Computed values

Q: What does PBEsol (partly with r²SCAN force constants) + T-matrix and Boltzmann transport give for a Ru dopant on an In site in InP (+1 charge state, excluding phonon scattering by free carriers) (remark: the same calculation in r2SCAN missed its lab check on dopants that give free carriers; the defect's scattering is probably a little low; from a small supercell, whose images affect the defect strongly)?
A: The threshold defect concentration (10% decrease in lattice thermal conductivity κ_lat, 300 K) is 7.5e+18 cm⁻³ and the threshold defect concentration (50% decrease in lattice thermal conductivity κ_lat, 300 K) is 1.3e+20 cm⁻³.

Q: What does PBEsol (partly with r²SCAN force constants) + T-matrix and Boltzmann transport give for Er on Zn's site in wurtzite ZnO [P63mc] (charge +1, no free-carrier scattering, averaged over directions) (remark: the same calculation in r2SCAN missed its lab check on dopants that give free carriers; the defect's scattering is probably a little low)?
A: The threshold defect concentration (10% decrease in lattice thermal conductivity κ_lat, 300 K) is 7e+18 cm⁻³ and the threshold defect concentration (50% decrease in lattice thermal conductivity κ_lat, 300 K) is 1.5e+20 cm⁻³.

Q: What does PBEsol (partly with r²SCAN force constants) + T-matrix and Boltzmann transport give for a Be dopant on a Si site in 3C-CSi [F-43m] (-2 charge state, excluding phonon scattering by free carriers) (remark: the same calculation in r2SCAN missed its lab check on dopants that give free carriers; the defect's scattering is probably a little low; the change in the bonds probably reaches beyond the atoms calculated)?
A: The threshold defect concentration (10% decrease in lattice thermal conductivity κ_lat, 300 K) is 3e+19 cm⁻³ and the threshold defect concentration (50% decrease in lattice thermal conductivity κ_lat, 300 K) is 5.3e+20 cm⁻³.

Q: What does HSE06 (partly with r²SCAN force constants) + T-matrix and Boltzmann transport give for the F interstitial in GaN (direction-averaged, defect charge -1, carrier-phonon scattering not included) (remark: the same calculation in r2SCAN missed its lab check on dopants that give free carriers; the defect's scattering is probably a little low)?
A: The threshold defect concentration (10% decrease in lattice thermal conductivity κ_lat, 300 K) is 2.1e+19 cm⁻³ and the threshold defect concentration (50% decrease in lattice thermal conductivity κ_lat, 300 K) is 2.9e+20 cm⁻³.

Task: estimate the PBEsol (partly with r²SCAN force constants) + T-matrix and Boltzmann transport result for a N dopant on an O site in MgO (electrically neutral, paramagnetic with 1 unpaired e⁻) (remark: the same calculation in r2SCAN missed its lab check; leaves out scattering by the defect's spin or reorientation; the change in the bonds probably reaches beyond the atoms calculated; sensitive to a small gap between the defect's levels).
Answer: threshold defect concentration (10% decrease in lattice thermal conductivity κ_lat, 300 K) 5.5e+19 cm⁻³ and threshold defect concentration (50% decrease in lattice thermal conductivity κ_lat, 300 K) 8.3e+20 cm⁻³

Q: What does PBEsol (partly with r²SCAN force constants) + T-matrix and Boltzmann transport give for Si on N's site in wurtzite AlN [P63mc] (charge -1, no free-carrier scattering, averaged over directions) (remark: the same calculation in r2SCAN missed its lab check on dopants that give free carriers; the defect's scattering is probably a little low; the change in the bonds probably reaches beyond the atoms calculated)?
A: The threshold defect concentration (10% decrease in lattice thermal conductivity κ_lat, 300 K) is 3.4e+18 cm⁻³ and the threshold defect concentration (50% decrease in lattice thermal conductivity κ_lat, 300 K) is 5.4e+19 cm⁻³.

Q: What does HSE06 (partly with r²SCAN force constants) + T-matrix and Boltzmann transport give for the O interstitial in zinc-blende Ge0.5Si0.5 (ordered host, defect in charge state 0) (remark: the same calculation in r2SCAN missed its lab check; from a small supercell, whose images affect the defect strongly; the real, disordered material conducts heat much less well; rough, as an atom is too loosely held to be harmonic)?
A: The threshold defect concentration (10% decrease in lattice thermal conductivity κ_lat, 300 K) is 6.1e+18 cm⁻³ and the threshold defect concentration (50% decrease in lattice thermal conductivity κ_lat, 300 K) is 1e+20 cm⁻³.

Q: What does HSE06 (partly with r²SCAN force constants) + T-matrix and Boltzmann transport give for a Ni dopant on a B site in c-BN (charge q = 0, 2S = 3) (remark: the same calculation in r2SCAN missed its lab check; leaves out scattering by the defect's spin or reorientation; from a small supercell, whose images affect the defect strongly)?
A: The threshold defect concentration (10% decrease in lattice thermal conductivity κ_lat, 300 K) is 3.2e+18 cm⁻³ and the threshold defect concentration (50% decrease in lattice thermal conductivity κ_lat, 300 K) is 6.7e+19 cm⁻³.

Q: What does r²SCAN + T-matrix and Boltzmann transport give for Ca on Al's site in alpha-Al2O3 [R-3c] (charge -1, no free-carrier scattering, averaged over directions) (remark: this method missed its lab check on dopants that give free carriers; the defect's scattering is probably a little low)?
A: The threshold defect concentration (10% decrease in lattice thermal conductivity κ_lat, 300 K) is 3.7e+19 cm⁻³ and the threshold defect concentration (50% decrease in lattice thermal conductivity κ_lat, 300 K) is 7.2e+20 cm⁻³.

Q: What does HSE06 (partly with r²SCAN force constants) + T-matrix and Boltzmann transport give for an Y dopant on a Si site in β-N4Si3 (direction-averaged, defect charge -1, carrier-phonon scattering not included) (remark: the same calculation in r2SCAN missed its lab check on dopants that give free carriers; the defect's scattering is probably a little low; this method makes the pure crystal's conductivity far too high; a defect's relative effect may be much too large)?
A: The threshold defect concentration (10% decrease in lattice thermal conductivity κ_lat, 300 K) is 1.6e+18 cm⁻³ and the threshold defect concentration (50% decrease in lattice thermal conductivity κ_lat, 300 K) is 2.4e+19 cm⁻³.

Q: What does PBEsol (partly with r²SCAN force constants) + T-matrix and Boltzmann transport give for a P dopant on an O site in GaInO4Zn [R3m] (ordered cell, site: O (nearest neighbors 3 Ga, 1 Zn), charge state: +1, P off-site after relaxation, carrier scattering excluded, directional avg.) (remark: the same calculation in r2SCAN missed its lab check on dopants that give free carriers; the defect's scattering is probably a little low; the real, disordered material conducts heat much less well)?
A: The threshold defect concentration (10% decrease in lattice thermal conductivity κ_lat, 300 K) is 2.7e+19 cm⁻³ and the threshold defect concentration (50% decrease in lattice thermal conductivity κ_lat, 300 K) is 5.3e+20 cm⁻³.

Task: estimate the PBEsol (partly with r²SCAN force constants) + T-matrix and Boltzmann transport result for a vacancy on In's site in zinc-blende InAs [F-43m] (charge -3, no free-carrier scattering) (remark: the same calculation in r2SCAN missed its lab check on dopants that give free carriers; the defect's scattering is probably a little low; from a small supercell, whose images affect the defect strongly; the host's gap nearly or wholly closes in this functional; a lower structure may have been missed; this charge state may not be the stable one).
Answer: threshold defect concentration (10% decrease in lattice thermal conductivity κ_lat, 300 K) 2.4e+18 cm⁻³ and threshold defect concentration (50% decrease in lattice thermal conductivity κ_lat, 300 K) 3.7e+19 cm⁻³

Q: What does HSE06 (partly with r²SCAN force constants) + T-matrix and Boltzmann transport give for N on O's site in bixbyite In2O3 [Ia-3] (charge +3, 2 unpaired electrons, N relaxed off the site, no free-carrier scattering) (remark: the same calculation in r2SCAN missed its lab check on dopants that give free carriers; the defect's scattering is probably a little low; leaves out scattering by the defect's spin or reorientation; rough, as an atom is too loosely held to be harmonic)?
A: The threshold defect concentration (10% decrease in lattice thermal conductivity κ_lat, 300 K) is 1.4e+19 cm⁻³ and the threshold defect concentration (50% decrease in lattice thermal conductivity κ_lat, 300 K) is 2.5e+20 cm⁻³.

Task: estimate the PBEsol (partly with r²SCAN force constants) + T-matrix and Boltzmann transport result for H on Ge's site in diamond-cubic Ge [Fd-3m] (charge -3, H relaxed off the site, like an interstitial beside a vacancy, no free-carrier scattering) (remark: the same calculation in r2SCAN missed its lab check on dopants that give free carriers; rough, as its electronic state depends on the k-points; the host's gap nearly or wholly closes in this functional; rough, as an atom is too loosely held to be harmonic; sensitive to a small gap between the defect's levels).
Answer: threshold defect concentration (10% decrease in lattice thermal conductivity κ_lat, 300 K) 1.4e+18 cm⁻³ and threshold defect concentration (50% decrease in lattice thermal conductivity κ_lat, 300 K) 2.6e+19 cm⁻³

Q: What does r²SCAN + T-matrix and Boltzmann transport give for Ca on Si's site in diamond cubic Si [Fd-3m] (charge +1, 1 unpaired electron, Ca relaxed off the site, no free-carrier scattering) (remark: this method missed its lab check on dopants that give free carriers; leaves out scattering by the defect's spin or reorientation; rough, as its spin state depends on the k-points; rough, as an atom is too loosely held to be harmonic; its structure depends on the supercell's size)?
A: The threshold defect concentration (10% decrease in lattice thermal conductivity κ_lat, 300 K) is 1.5e+18 cm⁻³ and the threshold defect concentration (50% decrease in lattice thermal conductivity κ_lat, 300 K) is 2.6e+19 cm⁻³.

Task: estimate the HSE06 (partly with r²SCAN force constants) + T-matrix and Boltzmann transport result for a Mg dopant on a Be site in wurtzite BeO (neutral charge state, isotropic average) (remark: the same calculation in r2SCAN missed its lab check).
Answer: threshold defect concentration (10% decrease in lattice thermal conductivity κ_lat, 300 K) 1e+19 cm⁻³ and threshold defect concentration (50% decrease in lattice thermal conductivity κ_lat, 300 K) 1.3e+20 cm⁻³